crystal, space group, system, functional, remark, "overall reaction energy, normalised to the number of atoms removed [eV]"
bare amorphous Al2O3, -, "reaction Al* + 3 HCl(g) + 2 PMe3(g) → Al vacancy holding 3 H + AlCl3(PMe3)2(g) at a top Al atom (originally bonded to 3 O), 1.11 nm² cell", rev-vdW-DF2//r2SCAN+rVV10, not checked against measurements; one patch of a glass that a learned potential made, -4.18
bulk ZrF4, C2/c, etch reaction ZrF4(s) + 2 HNMe2(g) → ZrF2(NMe2)2(g) + 2 HF(g), HSE06-D3(BJ)//r2SCAN+rVV10, only r2SCAN+rVV10 has a lab check's verdict, 4.47
HfF₄(100) with an extra HfF₄ formula unit, -, "reaction Hf* + 4 F* + SiI4(g) → HfF3I(g) + SiFI3(g) at the added Hf atom (originally bonded to 6 F), lateral cell area of 1.52 nm²", HSE06-D3(BJ)//r2SCAN+rVV10, r2SCAN+rVV10 missed its lab check on which materials etch, 1.54
clean (010)-oriented β-Ga₂O₃ slab, -, "reaction Ga* + 3 HCl(g) + 2 PMe3(g) → Ga vacancy holding 3 H + GaCl3(PMe3)2(g) at a top Ga atom (originally bonded to 3 O), lateral cell area of 1.37 nm²", HSE06-D3(BJ)//r2SCAN+rVV10, "not checked against measurements; the surface is metastable, as it has a lower form", -6.43
chlorinated m-HfO₂(-111) with 9.2 Cl/nm², -, "reaction Hf* + 4 Cl* + C2H6(g) → Hf vacancy + HfCl3(C2H5)(g) + HCl(g) at a top Hf atom (originally bonded to 4 O and 3 Cl), lateral cell area of 1.31 nm²", HSE06-D3(BJ)//r2SCAN+rVV10, r2SCAN+rVV10 missed its lab check on which materials etch; includes the strain of a crowded layer; may include a rearrangement of the surface, 3.96
β-phase ZrF₄(100) with a single added ZrF₄ unit, -, "reaction Zr* + 4 F* + 2 CH4(g) → ZrF2(CH3)2(g) + 2 HF(g) at the added Zr atom (originally bonded to 6 F), lateral cell area of 1.54 nm²", HSE06-D3(BJ)//r2SCAN+rVV10, r2SCAN+rVV10 missed its lab check on which materials etch, 6.26
α-AlF₃(01-12) + 1 AlF₃, -, "reaction Al* + 3 F* + 3 CH4(g) → Al(CH3)3(g) + 3 HF(g) at the added Al atom (originally bonded to 5 F), lateral cell area of 1.92 nm²", r2SCAN+rVV10, this method missed its lab check on which materials etch, 9.48
NiCl₂ bulk phase, R-3m, etch reaction NiCl2(s) + PEt3(g) → NiCl2(PEt3)(g), HSE06-D3(BJ)//r2SCAN+rVV10, only r2SCAN+rVV10 has a lab check's verdict; a structure isn't fully relaxed; another spin state is close in energy, 1.02